Crystal, Symmetry, Case, Functional, Remark, Result
ordered AgGaS0.5Te1.5, C2, at 1.5 GPa, SevenNet-l3i5 (machine-learned potential), without LO-TO splitting, highest zone-center phonon 300 cm-1
Zn3Sr2O5, Immm, -, DFT-PBEsol, -, volume 13 Å³/atom
Pb3Bi2S6, R-3m, -, r2SCAN+rVV10+SOC, -, calculated smallest direct gap 0.409 eV
Th2As2Se, P-3m1, -, mBEEF, -, calculated band gap 0.5 eV
Au4SnSb, C2/m, -, OFR2, -, calculated band gap 0.0 eV
Cu3Sr2Ge, R-3m, -, DFT-HSE06, -, elastic constant C33 62.49 GPa; elastic constant C44 14.68 GPa; Poisson's ratio (Hill average) 0.326; longitudinal speed of sound in a polycrystal 3.547 km/s; transverse speed of sound in a polycrystal 1.802 km/s; elastic Debye temperature 219.2 K
Zn2HgBeTe4, I-4, -, DFT-r2SCAN, -, hole mass (harmonic mean over directions) 0.220 m_e
SrCa2As2, P-3m1, -2.4% biaxial strain in the (0001) plane, DFT-r2SCAN, without LO-TO splitting, highest zone-center phonon 233 cm-1